When Sc₆SnSi₂Te₃ (space group C2/m, monoclinic) is calculated with OFR2, the D(E) averaged from about 0.4 eV below to about 0.4 eV above E_F is 0.255 states/eV per atom.

When HfZrTi2S8 (space group P3m1) is calculated with r2SCAN+D3(BJ), the electron band mass is 0.93 m_e.